Computed values

La₁₀Si₈O₃ (P6/mmm) by r²SCAN -> density 5.65 g/cm³, energy above competing phases 8 meV/atom, cohesive energy 5.54 eV/atom, states at Fermi level 0.50 per eV per atom
double perovskite Sr₂YSbO₆ by r²SCAN -> density 5.69 g/cm³, energy above competing phases -72 meV/atom, cohesive energy 5.67 eV/atom
ZrTi₂O (Cmmm) by r²SCAN -> density 5.69 g/cm³, energy above competing phases -33 meV/atom, cohesive energy 6.03 eV/atom, states at Fermi level 0.57 per eV per atom
Ba₂TaO₄ (I4/mmm) by r²SCAN -> density 7.70 g/cm³, cohesive energy 6.39 eV/atom, states at Fermi level 0.29 per eV per atom
MnNi2 (Immm) by r²SCAN -> density 8.38 g/cm³, energy above competing phases 105 meV/atom, cohesive energy 4.31 eV/atom, states at Fermi level 0.90 per eV per atom
SrCd₄Sn₂ (Cmmm) by r²SCAN -> density 6.99 g/cm³, energy above competing phases 35 meV/atom, cohesive energy 2.05 eV/atom, states at Fermi level 0.25 per eV per atom
Ta₅Ga₂Si (I4/mcm) by r²SCAN -> density 13.63 g/cm³, energy above competing phases 33 meV/atom, cohesive energy 6.66 eV/atom, states at Fermi level 0.40 per eV per atom
La2Ir2Si (C2/c) by r²SCAN -> density 10.55 g/cm³, energy above competing phases 56 meV/atom, cohesive energy 6.28 eV/atom, states at Fermi level 0.59 per eV per atom
A15 Nb₃Te by r²SCAN -> density 9.22 g/cm³, energy above competing phases 29 meV/atom, cohesive energy 5.62 eV/atom, states at Fermi level 0.51 per eV per atom
C14 VBe₂ by r²SCAN -> density 3.94 g/cm³, energy above competing phases -49 meV/atom, cohesive energy 4.33 eV/atom, states at Fermi level 0.53 per eV per atom; vs measured: density 3.834 g/cm³ (X-ray density)
zircon-type HfSiO₄ by r²SCAN -> density 6.95 g/cm³, energy above competing phases -40 meV/atom, cohesive energy 7.18 eV/atom; vs measured: density 7 g/cm³ (hafnon, zircon type)
Nb₂GaC MAX phase by r²SCAN -> density 7.69 g/cm³, energy above competing phases -16 meV/atom, cohesive energy 6.43 eV/atom, states at Fermi level 0.43 per eV per atom; vs measured: density 7.73 g/cm³